DFT results

[vdW-DF3-opt1] (100) orthorhombic MoPd₂ surface (No. 63), film 16.4 angstroms in thickness: density of states within about 0.2 eV of the Fermi energy = 0.898 states/eV per atom
[DFT (r2SCAN)] (100) tetragonal V₃Ru₄Ni surface (No. 139), film 4.2 angstroms in thickness: density of states within about 0.2 eV of the Fermi energy = 1.336 states/eV per atom